When Ga_Si (next to 10 Ni) in CoGe2Ni7Si2 (space group Pm, No. 6) (substituted fraction x = 1/4) is calculated with DFT-HSE06, the density of states within about 0.4 eV of the Fermi energy is 0.248 states/eV per atom.

When Ga_Si in Al3Co3Si (space group R-3m, No. 166) (substituted fraction x = 1/4) is calculated with DFT-HSE06, the density of states within about 0.4 eV of the Fermi energy is 0.260 states/eV per atom, the degree of spin polarisation around E_F is 22.91 % and the maximum site-projected spin moment is 0.697 Bohr magnetons.

When Ni_Pd in Al3Pd2PtZr3 (space group P31m, No. 157) (substituted fraction x = 1/6) is calculated with DFT-PBEsol, the density of states within about 0.4 eV of the Fermi energy is 0.641 states/eV per atom.

When As_Sn (site 1 of 4) in ordered Sn0.4Si0.6 (space group Cm, No. 8) (substituted fraction x = 1/12) is calculated with vdW-DF3-opt2, the density of states within about 0.4 eV of the Fermi energy is 0.200 states/eV per atom.